First-principles data

Calculations on LuSbO4 (P21/c) with DFT (r2SCAN) yield a ⟨d_NN⟩ (Lu site, 6-fold coordination) of 2.218 angstrom.
Calculations on Lu4InGaN6 (P2/m) with hybrid DFT (HSE06) yield a ⟨d_NN⟩ (Lu site, 6-fold coordination) of 2.351 angstrom.